Formula	Case	Functional	Remark	Optical permittivity perpendicular to c	Optical permittivity along c
AlN (wurtzite, overall cation-site occupancy: Mg 25%, Hf 25%, dopants in full columns along c)	Al$_{24}$Mg$_{12}$Hf$_{12}$N$_{48}$ cell at its equilibrium lattice parameters	r2SCAN	the same calculation in r2SCAN+rVV10 missed its lab check	4.89	5.22
strontium- and germanium-codoped wurtzite GaN, with 4.17% and 4.17% of cation sites occupied, respectively	zero external stress, random alloy modelled by one Ga$_{44}$Sr$_2$Ge$_2$N$_{48}$ SQS	HSE06	the same calculation in r2SCAN+rVV10 missed its lab check	5.17	5.29